Simulation summary

At the PET-OMAD-S (machine-learned potential) level, Cs$_2$KInBr$_4$ (#139) shows a shear modulus (VRH average) of 5.81 GPa, a VRH Young's modulus of 15.38 GPa, a C11 of 34.19 GPa, a C12 of 4.76 GPa, a C13 of 4.73 GPa and a C33 of 33.80 GPa.

At the GGA-PBEsol level, Sr2GeNAs (P21/m) shows a shear modulus (VRH average) of 25.76 GPa, a VRH Young's modulus of 66.27 GPa, a Voigt-Reuss-Hill Poisson ratio ν$_{VRH}$ of 0.286, a v$_L$ (polycrystal) of 4.207 km/s, a polycrystalline transverse sound velocity of 2.301 km/s and a Debye temperature from elastic constants of 268.6 K.

At the SevenNet-0 (machine-learned potential) level, Ti$_7$WO$_{16}$ (#1) shows a shear modulus (VRH average) of 74.30 GPa, a VRH Young's modulus of 192.8 GPa, a highest Γ-point phonon frequency of the simulation cell of 683.8 cm⁻¹, a Voigt-Reuss-Hill Poisson ratio ν$_{VRH}$ of 0.298, a v$_L$ (polycrystal) of 6.962 km/s and a polycrystalline transverse sound velocity of 3.737 km/s.

At the GGA-PBEsol level, Zn5SSe2Te2 (Cm) shows a shear modulus (VRH average) of 27.53 GPa, a VRH Young's modulus of 71.67 GPa, a Voigt-Reuss-Hill Poisson ratio ν$_{VRH}$ of 0.301, a v$_L$ (polycrystal) of 4.237 km/s and a polycrystalline transverse sound velocity of 2.259 km/s.

According to optPBE-vdW, Zn$_2$TiSnO$_6$ (#146) has a shear modulus (VRH average) of 76.84 GPa, a VRH Young's modulus of 200.2 GPa, a Voigt-Reuss-Hill Poisson ratio ν$_{VRH}$ of 0.303, a v$_L$ (polycrystal) of 6.832 km/s, a polycrystalline transverse sound velocity of 3.632 km/s and a Debye temperature from elastic constants of 539.9 K.

At the r²SCAN level, Ba$_4$Mg$_4$Si$_3$Ge (#6) shows a shear modulus (VRH average) of 22.57 GPa, a VRH Young's modulus of 55.71 GPa, an energy of mixing ΔE$_{mix}$ (reference states: BaMgSi and BaMgGe, both in space group Pnma) of 0.080 meV atom⁻¹, a Voigt-Reuss-Hill Poisson ratio ν$_{VRH}$ of 0.234, a v$_L$ (polycrystal) of 4.040 km/s and a polycrystalline transverse sound velocity of 2.381 km/s.

At the SevenNet-0 (machine-learned potential) level, HfTiPd$_4$O$_{12}$ (#12) shows a shear modulus (VRH average) of 50.15 GPa, a VRH Young's modulus of 138.6 GPa, a highest Γ-point phonon frequency of the simulation cell of 640.7 cm⁻¹, an energy of mixing ΔE$_{mix}$ (reference states: TiPd$_2$O$_6$ and HfPd$_2$O$_6$, both in space group P-31m) of 2.718 meV atom⁻¹, a Voigt-Reuss-Hill Poisson ratio ν$_{VRH}$ of 0.382 and a v$_L$ (polycrystal) of 6.177 km/s.

According to PET-OMat-S (machine-learned potential), Ca$_4$La (#166) has a shear modulus (VRH average) of 8.57 GPa, a VRH Young's modulus of 22.14 GPa, a C11 of 33.26 GPa, a C12 of 11.39 GPa, a C13 of 8.01 GPa and a C33 of 37.95 GPa.

At the MACE-MPA-0 (machine-learned potential) level, HfTaFe$_4$ (#216) shows a shear modulus (VRH average) of 68.03 GPa, a VRH Young's modulus of 181.3 GPa, a C11 of 254.3 GPa, a C12 of 144.1 GPa, a C44 of 78.30 GPa and a Voigt-Reuss-Hill Poisson ratio ν$_{VRH}$ of 0.333.

According to MACE-MPA-0 (machine-learned potential), MnFe5CoGe (Pm) has a shear modulus (VRH average) of 67.83 GPa, a VRH Young's modulus of 179.4 GPa, a highest Γ-point phonon frequency of the simulation cell of 279.5 cm⁻¹, an energy of mixing ΔE$_{mix}$ (reference states: Fe$_6$CoGe and Mn$_6$CoGe, both in space group R-3m) of 18.64 meV atom⁻¹, a Voigt-Reuss-Hill Poisson ratio ν$_{VRH}$ of 0.323 and a v$_L$ (polycrystal) of 5.633 km/s.

At the vdW-DF-C09 level, WSO$_2$ (#123) shows a shear modulus (VRH average) of 90.11 GPa, a VRH Young's modulus of 231.8 GPa, a Voigt-Reuss-Hill Poisson ratio ν$_{VRH}$ of 0.286, a v$_L$ (polycrystal) of 7.056 km/s, a polycrystalline transverse sound velocity of 3.862 km/s and a Debye temperature from elastic constants of 498.3 K.

According to PET-OMAD-S (machine-learned potential), Zr7ScPb8 (Cm) has a shear modulus (VRH average) of 29.30 GPa, a VRH Young's modulus of 79.00 GPa, a highest Γ-point phonon frequency of the simulation cell of 195.5 cm⁻¹, a Voigt-Reuss-Hill Poisson ratio ν$_{VRH}$ of 0.348, a v$_L$ (polycrystal) of 3.521 km/s and a polycrystalline transverse sound velocity of 1.700 km/s.

At the PBEsol+D4 level, Ba$_3$SiO$_5$ (#215) shows a shear modulus (VRH average) of 31.51 GPa, a VRH Young's modulus of 84.10 GPa, a C11 of 117.2 GPa, a C12 of 68.35 GPa, a C44 of 37.37 GPa and a Voigt-Reuss-Hill Poisson ratio ν$_{VRH}$ of 0.334.

According to SevenNet-0 (machine-learned potential), SrSbO2Cl (P21/m) has a shear modulus (VRH average) of 15.43 GPa, a VRH Young's modulus of 40.12 GPa, a Voigt-Reuss-Hill Poisson ratio ν$_{VRH}$ of 0.300, a v$_L$ (polycrystal) of 3.606 km/s, a polycrystalline transverse sound velocity of 1.927 km/s and a Debye temperature from elastic constants of 228.3 K.

According to PET-MAD-S 1.6 (machine-learned potential), TiV2N (P4/nmm) has a shear modulus (VRH average) of 81.57 GPa, a VRH Young's modulus of 213.8 GPa, a C11 of 320.8 GPa, a C12 of 123.6 GPa, a C13 of 115.7 GPa and a C33 of 342.4 GPa.

At the EAM (force field) level, PdPt$_5$CoAl$_2$ (#42) shows a shear modulus (VRH average) of 65.08 GPa, a VRH Young's modulus of 178.4 GPa, a highest Γ-point phonon frequency of the simulation cell of 301.2 cm⁻¹, a Voigt-Reuss-Hill Poisson ratio ν$_{VRH}$ of 0.371, a v$_L$ (polycrystal) of 4.581 km/s and a polycrystalline transverse sound velocity of 2.075 km/s.

At the r²SCAN level, Cs$_4$Rb$_4$TeSe$_3$ (#107) shows a shear modulus (VRH average) of 5.47 GPa, a VRH Young's modulus of 14.47 GPa, an energy of mixing ΔE$_{mix}$ (reference states: CsRbTe and CsRbSe, both in space group P4/nmm) of 4.876 meV atom⁻¹, a Voigt-Reuss-Hill Poisson ratio ν$_{VRH}$ of 0.322, a v$_L$ (polycrystal) of 2.442 km/s and a polycrystalline transverse sound velocity of 1.251 km/s.

According to PET-OMat-S (machine-learned potential), Ti$_2$WC$_2$ (#160) has a shear modulus (VRH average) of 129.4 GPa, a VRH Young's modulus of 326.2 GPa, a C11 of 435.4 GPa, a C12 of 117.0 GPa, a C13 of 134.4 GPa and a C33 of 403.4 GPa.

At the EAM (force field) level, FeCo2Pd2Pt (Cm) shows a shear modulus (VRH average) of 60.58 GPa, a VRH Young's modulus of 164.9 GPa, a highest Γ-point phonon frequency of the simulation cell of 276.3 cm⁻¹, a Voigt-Reuss-Hill Poisson ratio ν$_{VRH}$ of 0.361, a v$_L$ (polycrystal) of 4.755 km/s and a polycrystalline transverse sound velocity of 2.217 km/s.

According to PET-OMAD-S (machine-learned potential), Li2CdSiTeSe3 (Cm) has a shear modulus (VRH average) of 13.54 GPa, a VRH Young's modulus of 35.97 GPa, a highest Γ-point phonon frequency of the simulation cell of 423.7 cm⁻¹, an energy of mixing ΔE$_{mix}$ (reference states: Li$_2$CdSiSe$_4$ and Li$_2$CdSiTe$_4$, both in space group I-42m) of 5.256 meV atom⁻¹, a Voigt-Reuss-Hill Poisson ratio ν$_{VRH}$ of 0.328 and a v$_L$ (polycrystal) of 3.491 km/s.

According to MACE-MPA-0 (machine-learned potential), BaAu$_2$GaAl (#129) has a shear modulus (VRH average) of 19.34 GPa, a VRH Young's modulus of 52.20 GPa, a C11 of 96.31 GPa, a C12 of 31.01 GPa, a C13 of 46.17 GPa and a C33 of 80.93 GPa.

According to PET-OMAD-S (machine-learned potential), RbNaSe (#129) has a shear modulus (VRH average) of 11.09 GPa, a VRH Young's modulus of 28.14 GPa, a C11 of 37.60 GPa, a C12 of 6.64 GPa, a C13 of 15.78 GPa and a C33 of 31.06 GPa.

According to PET-OMat-S (machine-learned potential), Cs$_2$Fe$_4$SbP$_3$ (#38) has a shear modulus (VRH average) of 22.25 GPa, a VRH Young's modulus of 55.06 GPa, a highest Γ-point phonon frequency of the simulation cell of 390.8 cm⁻¹, a Voigt-Reuss-Hill Poisson ratio ν$_{VRH}$ of 0.237, a v$_L$ (polycrystal) of 3.517 km/s and a polycrystalline transverse sound velocity of 2.065 km/s.

According to PET-OMat-S (machine-learned potential), ScZrPSe (#160) has a shear modulus (VRH average) of 54.44 GPa, a VRH Young's modulus of 138.0 GPa, a C11 of 159.3 GPa, a C12 of 54.72 GPa, a C13 of 72.87 GPa and a C33 of 174.5 GPa.